DFT results

Nb3TaCN (Cm, monoclinic) by OFR2 (remark: doubtful: it includes the strain energy of another functional's geometry) → formation energy from the elements -0.71 eV per atom
ordered AlP0.75Sb0.25 (R3m, rhombohedral) by PBEsol → formation energy from the elements -0.40 eV per atom
Ti4NiGaC2 (P-6m2) by MS1 → formation energy from the elements -0.66 eV per atom
CaAl2O4 (calcium aluminum oxide) (P6322, hexagonal) by MACE-MPA-0 (machine-learned potential) (remark: without LO-TO splitting) → top zone-centre optical mode 1051 cm^-1
NbCo2B4 (Immm) by PET-OMat-S (machine-learned potential) → frequency of the lowest Γ-point optical mode (negative values denote imaginary frequencies) 190.5 cm^-1
Mo-Ru compound Mo2Ru (I4/mmm, tetragonal) by revTPSS → mean atomic volume 15.0 A^3/atom
Ba-Ag-Pb compound BaAg3Pb (I4mm, tetragonal) by LDA → calculated VBM–CBM gap 0.00 eV
GaAl3C2O2 (Fmm2, orthorhombic) by HISS → me* 0.30 m_0
ZnNaSH (R-3m, rhombohedral), lattice fixed to that of NaZnSeH by PBEsol (remark: without LO-TO splitting) → top zone-centre optical mode 1573 cm^-1
Co2Si (cobalt silicide) (Fm-3m, cubic), biaxial ε∥ = +1%, (001) plane by r2SCAN → density of states within about 0.2 eV of the Fermi energy 1.257 states/eV per atom, mean carrier speed at the Fermi energy 3.013 10⁵ m/s, spin polarization ratio near the Fermi energy -61.42 %, maximum atom-resolved spin moment 0.559 μB, energy relative to the unstrained structure 1.754 meV atom⁻¹, mean in-plane stress σ∥ (positive = tensile) 2.443 GPa
Ba2ScTaO6 (I4/mmm), on the lattice of Ba2YTaO6 by HSE06 (remark: without LO-TO splitting) → top zone-centre optical mode 747 cm^-1
KBeP (potassium beryllium phosphide) (P-6m2, hexagonal) by PBEsol → Hill shear modulus 36.43 GPa, VRH Young's modulus 87.42 GPa, stiffness matrix element C11 140.7 GPa, stiffness matrix element C12 33.12 GPa, stiffness matrix element C13 8.20 GPa